double perovskite NaBa$_{2}$IO$_{6}$ was studied in DFT-r2SCAN, where its energy separation between the two highest valence bands equals 0.00 eV.